Calculated properties

r2SCAN predicts that Cu2In2SSe3 (space group No. 5) has a bulk modulus B of 64 GPa.
MACE-MPA-0 (machine-learned potential) gives Na2LiCoH6 (space group P-3m1) a bulk modulus B of 32 GPa.
PBEsol gives GaInLiNaS4 (space group No. 82) a bulk modulus B of 40 GPa.
PET-OMat-S (machine-learned potential) predicts that Co5Ru2 (space group No. 166) has a bulk modulus B of 210 GPa.
SevenNet-l3i5 (machine-learned potential) predicts that CdCsF5K2 (space group No. 71) has a bulk modulus B of 32 GPa.
SevenNet-l3i5 (machine-learned potential) predicts that Fe5CoNi4 (space group P4/m) (remark: doubtful: it relaxed to a cell whose proportions differ from the given one's by over 8%) has a bulk modulus B of 217 GPa.
PBEsol gives Al7Cu3Ru4 (space group No. 123) a bulk modulus B of 176 GPa.
PET-OMat-S (machine-learned potential) gives AuSbSn2 (space group No. 166) a bulk modulus B of 56 GPa.